Computed values

Crystal; Symmetry; Case; Theory; Remark; Result; expt.
yttrium vanadate (YVO4); I41/amd; (001)-plane biaxial strain: -1.5%; HSE06; -; computed direct band gap 4.477 eV; unstrained YVO4 (I41/amd): optical gap = 4.0 eV (absorption edge, approximate)
NaBaLaI6; P3; -; r2SCAN+D3(BJ); doubtful: it includes the strain energy of another functional's geometry; E_form -2.06 eV atom⁻¹; -
cubic spinel zinc gallium oxide; -; +3% uniaxial strain parallel to [110]; LDA; -; computed direct band gap 2.483 eV; -
GeSi3; P3m1; -; PBEsol; -; V/N 20.6 Å³ per atom; -